vacuum-separated ZrO2 (101) slab containing 6 cation planes and constructed from the tetragonal structure (space group P42/nmc), indexed on a 3.6 × 3.6 × 5.2 Å cell, with 2 H2O taken up on each face, doped with 1 Ti for Zr per 45 Å² cell, dopants in the outermost cation layer
functional: r2SCAN on r2SCAN+rVV10 geometries
remark: not checked against measurements
solution energy (taking up rutile TiO2 and giving off monoclinic ZrO2): -0.140 eV per Ti